Simulation summary

HfCu2Te2Se [C2/m, No. 12], H interstitial, in the growth that favours it most by r²SCAN with HSE06 band edges -> midgap formation energy 1.87 eV
barium zirconium oxide Ba4Zr3O10 [I4/mmm, No. 139], Zr-on-Ba antisite, site 4e at 0 0 0.3, in the growth that favours it most by r²SCAN with HSE06 band edges (remark: further charges may be stable) -> midgap formation energy -0.65 eV
MoS2 [P63/mmc], Nb on Mo's site, in the growth that favours it most by r²SCAN+rVV10 with HSE06 band edges (remark: further charges may be stable; The perfect crystal gains by a distortion that a defect or a carrier set off in another calculation, so it is probably unstable at 0 K, and these numbers are for the undistorted form) -> midgap formation energy -0.01 eV
hexagonal GaN, Zn dopant on a Ga site, in the growth that favours it most by r²SCAN with HSE06 band edges (remark: further charges may be stable) -> midgap formation energy 1.53 eV
petedunnite (ZnCaSi2O6) [C2/c, No. 15], La dopant on a Ca site, in the growth that favours it most by r²SCAN with HSE06 band edges (remark: further charges may be stable) -> midgap formation energy 0.22 eV
CuC3NH4I [P-1, No. 2], missing Cu atom, in equilibrium with the phases into which the crystal would decompose by r²SCAN+rVV10 with HSE06 band edges -> midgap formation energy 0.59 eV
Ba2CaWO6 [I4/m], F on O's site, site 8h at 0.24 0.3 0, in the growth that favours it most by r²SCAN with HSE06 band edges (remark: further charges may be stable) -> midgap formation energy -0.78 eV
strontium zinc palladium oxide Sr2ZnPdO5 [Cmc21, No. 36], O self-interstitial, in equilibrium with the phases into which the crystal would decompose by r²SCAN with HSE06 band edges (remark: further charges may be stable) -> midgap formation energy 1.18 eV
CdIn2GeAs4 [I-42m], Ge vacancy, in the growth that favours it most by r²SCAN+rVV10 with HSE06 band edges -> midgap formation energy 1.85 eV
LiCaYBr6 [P-31c], Na on Ca's site, in the growth that favours it most by r²SCAN+rVV10 with HSE06 band edges (remark: further charges may be stable) -> midgap formation energy -0.01 eV
ordered MgGe0.5Si0.5N2 [Pmn21, No. 31], missing Ge atom, in the growth that favours it most by r²SCAN with HSE06 band edges -> midgap formation energy 7.58 eV
lanthanum rhodium oxide LaRhO3 [Pnma, No. 62], N dopant on an O site, site 8d at 0.2 0.55 0.7, in the growth that favours it most by r²SCAN with HSE06 band edges -> midgap formation energy 2.63 eV
SrGeO3 [P-1, No. 2], O self-interstitial, in the growth that favours it most by r²SCAN with HSE06 band edges -> midgap formation energy 2.14 eV
bismuth molybdenum oxide Bi10Mo3O24 [C2, No. 5], missing Mo atom, site 4c at 0.13 0.96 0.93, in the growth that favours it most by r²SCAN with HSE06 band edges (remark: further charges may be stable; From another starting structure this defect rearranged the whole cell, so a lower form exists, its energies are upper limits, and its levels may be wrong) -> midgap formation energy 4.26 eV
vanadium ruthenium arsenide VRuAs [F-43m, No. 216], P dopant on an As site, in the growth that favours it most by r²SCAN with HSE06 band edges -> midgap formation energy 0.58 eV
barium silver arsenide BaAgAs [P63/mmc, No. 194], Ag self-interstitial, in the growth that favours it most by r²SCAN+rVV10 with HSE06 band edges (remark: further charges may be stable) -> midgap formation energy 2.37 eV